## β-UCdO4, neutral Va_O defect (3-fold site), 24-atom supercell, elemental reference states
HSE06 results
remark: doubtful: it includes the strain energy of another functional's geometry
defect formation energy: 3.46 eV

## Pb4S3Se in #10, neutral Va_S defect (site 2 of 3), 32-atom supercell, elemental reference states
HSE06 results
remark: doubtful: it includes the strain energy of another functional's geometry
defect formation energy: 2.28 eV

## Pt2NiCu5 in Pbam, neutral Cu vacancy (site 2 of 3), 32-atom cell, from the pure elements
HSE06 results
remark: doubtful: it includes the strain energy of another functional's geometry
defect formation energy: 1.29 eV

## InGaAl4Sb6 (indium gallium aluminum antimonide) in #1, neutral Va_Al defect (site 4 of 4), 24-atom supercell, elemental reference states
r2SCAN results
remark: doubtful
defect formation energy: 2.73 eV

## Ca-Mg-La-Ag compound CaMg2LaAg4 in #166, neutral Va_Ca defect, 32-atom supercell, elemental reference states
r2SCAN results
defect formation energy: 1.26 eV

## Ti4SnSiN2 in #187, neutral Si_Sn defect, 32-atom supercell, elemental reference states
r2SCAN results
defect formation energy: -0.37 eV

## Mo2SSe2Te in Pmn21, neutral Mo vacancy (next to 3 S and 3 Se), 24-atom cell, from the pure elements
r²SCAN+rVV10 results
defect formation energy: 5.41 eV

## Sn3GeS4Se4, neutral S_Se defect (site 3 of 4) in a sheet, 36-atom supercell, elemental reference states
PET-MAD-S 1.6 (machine-learned potential) results
defect formation energy: -0.18 eV

## Sc-Au-In compound Sc5Au4In in #123, neutral Va_Sc defect (site 1 of 3), 40-atom supercell, elemental reference states
PBEsol results
defect formation energy: 2.42 eV

## HfTiNbSi6 in Cm, neutral Si vacancy (next to 1 Nb, 5 Si and 4 Ti), 36-atom cell, from the pure elements
SevenNet-0 (machine-learned potential) results
defect formation energy: 0.84 eV

## Ta2Nb6AsP7 in #6, neutral Va_P defect (site 1 of 7), 32-atom supercell, elemental reference states
HSE06 results
remark: doubtful: it includes the strain energy of another functional's geometry
defect formation energy: 4.61 eV

## Cd3Hg4ZnS8 (cadmium mercury zinc sulfide) in #6, neutral Va_S defect (site 3 of 8), 32-atom supercell, elemental reference states
PBEsol results
defect formation energy: 1.60 eV

## WMoSe4 in R3m, neutral W-on-Mo antisite, 24-atom cell, from the pure elements
HSE06 results
remark: doubtful: it includes the strain energy of another functional's geometry
defect formation energy: 0.35 eV

## La3Y2LuO9 (lanthanum yttrium lutetium oxide) in #156, neutral Va_O defect (next to 4 La), 45-atom supercell, elemental reference states
SevenNet-l3i5 (machine-learned potential) results
defect formation energy: 6.00 eV

## SnSiO3 in #148, neutral Li_i defect, 30-atom supercell, elemental reference states
OFR2 results
remark: doubtful: it includes the strain energy of another functional's geometry
defect formation energy: 0.42 eV

## Hf2TaGe6 in C222, neutral Hf vacancy, 36-atom cell, from the pure elements
MACE-MPA-0 (machine-learned potential) results
defect formation energy: 2.78 eV

## Mg-Ga compound Mg2Ga5 in #139, neutral Va_Mg defect, supercell of 28 atoms, under magnesium-rich conditions
r²SCAN+SOC results
remark: doubtful: it includes the strain energy of another functional's geometry
defect formation energy: 0.99 eV

## Ca6Zn5Sn in Immm, neutral C interstitial, 24-atom cell, from the pure elements
PET-MAD-S 1.6 (machine-learned potential) results
defect formation energy: 0.97 eV

## La-Hf-Au-Ga compound LaHfAu2Ga2 in #38, neutral Hf_Ga defect, 24-atom supercell, elemental reference states
PBEsol results
defect formation energy: 2.00 eV

## MgCdZnSe3 (magnesium cadmium zinc selenide) in #8, neutral Va_Se defect (next to 1 Cd, 1 Mg and 2 Zn), 36-atom supercell, elemental reference states
optB86b-vdW results
remark: doubtful: it includes the strain energy of another functional's geometry
defect formation energy: 3.00 eV

## SrNiTeO6 in #149, neutral Ar_i defect, 27-atom supercell, elemental reference states
HSE06 results
defect formation energy: 4.22 eV

## perovskite CsCaH3 in Pm-3m, neutral Li interstitial, 40-atom cell, from the pure elements
rVV10 results
remark: doubtful: it includes the strain energy of another functional's geometry
defect formation energy: 1.02 eV

## Au2Cu4Sn3Bi3 in P3m1, neutral B interstitial, 36-atom cell, from the pure elements
PBEsol results
remark: doubtful
defect formation energy: 2.25 eV

## Cs4Ag2PBi in #38, neutral Bi_i defect, 32-atom supercell, elemental reference states
r²SCAN+D4+SOC results
remark: doubtful: it includes the strain energy of another functional's geometry
defect formation energy: 0.92 eV

## Mo-Pt-Pd-Ni compound MoPtPdNi in #99, neutral Pt_Ni defect, 32-atom supercell, elemental reference states
optPBE-vdW results
remark: doubtful: it includes the strain energy of another functional's geometry
defect formation energy: -0.06 eV

## Sc4BBrCl4 in #12, neutral B_Cl defect (4-fold site), 30-atom supercell, elemental reference states
PET-OMAD-S (machine-learned potential) results
defect formation energy: 5.19 eV

## Cu-Ga compound Cu11Ga3 in #6, neutral Va_Ga defect (site 2 of 2), supercell of 28 atoms, under gallium-rich conditions
BEEF-vdW results
remark: doubtful: it includes the strain energy of another functional's geometry
defect formation energy: 1.17 eV

## BaMnS2O8 in R-3, neutral Mn-on-S antisite, 36-atom cell, from the pure elements
r²SCAN+rVV10 results
remark: doubtful: it includes the strain energy of another functional's geometry
defect formation energy: 1.07 eV

## PdNb2S6 (palladium niobium sulfide) in #12, neutral Va_S defect (site 1 of 3), 27-atom supercell, elemental reference states
MS-PBEl results
remark: doubtful: it includes the strain energy of another functional's geometry
defect formation energy: 2.07 eV

## HgZn5Se3Te3 in #8, neutral Se_Te defect (site 2 of 3), 36-atom supercell, elemental reference states
LAK results
remark: doubtful: it includes the strain energy of another functional's geometry
defect formation energy: -0.75 eV

## SnSi2N4 in #9, neutral Va_Sn defect, 28-atom supercell, elemental reference states
SOGGA11 results
defect formation energy: 7.64 eV

## CoGaB2O6 in #148, neutral Va_O defect, 40-atom supercell, elemental reference states
HSE06 results
remark: doubtful: it includes the strain energy of another functional's geometry
defect formation energy: 3.41 eV